Calculated properties

compound; case; method; remark; Pt 4f7/2 core-level binding energy (CLBE, Fermi-level reference, aligned to one measured peak) [eV]; ΔBE(Pt 4f7/2) vs. the substrate peak [eV]
bare Pt(111) surface; "surface Pt atom (bonded to 9 Pt, and to F of the adsorbate; 0.1 Å above the adsorbate-free surface's top heavy atom) beside the adsorbed product of the step WF6 → WF5* + F*, coverage 0.94 per nm²"; PBEsol ΔSCF on r2SCAN+rVV10 geometries; "its lab check passed, but had no case like this; the program warned about the relaxation's electronic state; the product may have lower forms"; 71.44; 0.38